Within PBE+D3, Sr$_3$Ca$_3$Au$_2$ZnHg [Amm2] is found to have a density of states N(E) averaged over approximately E$_F$ ± 0.4 eV of 0.683 states/eV per atom. Within SevenNet-0 (machine-learned potential), TiNbN$_2$ [P$\bar{6}$m2] is found to have a heat of formation of -1.31 eV/atom. Ge substituting for As in K2Be2AsP [P-6m2] (1 in 4) was studied in DFT-LDA (remark: doubtful: the moment doesn't fit the electron count, so bands are partly filled on this k-mesh), where its M$_{tot}$ per cell equals 0.556 μB and its largest local spin magnetic moment μ$_{spin}$ equals 0.175 μB. Within SevenNet-l3i5 (machine-learned potential), TaTi3C4 [C2/m] is found to have a volume of 10.5 Å³ per atom. Within WC, olivine LiFeAsO$_4$ (remark: not the ground state) is found to have a largest local spin magnetic moment μ$_{spin}$ of 3.501 μB. the gamma-CuCl (110) surface (11.2 Å thick film) was studied in DFT-LDA, where its E$_{vac}$ − E$_{VBM}$ equals 5.70 eV. the LiInF$_4$ (010) surface [Pbcn] (11.7 Å thick film) was studied in PBEsol+D3, where its conduction band minimum below the vacuum level equals 6.18 eV. A neutral ruthenium interstitial in filled skutterudite LaRu$_4$P$_{12}$ (34-atom simulation cell) was studied in DFT (r2SCAN), where its density of states N(E) averaged over approximately E$_F$ ± 0.4 eV equals 0.165 states/eV per atom.